Simulation summary

- ordered W0.5Mo0.5SeTe (space group P-6m2): PW91 direction-averaged hole mass mh (harmonic mean) 0.640 m_e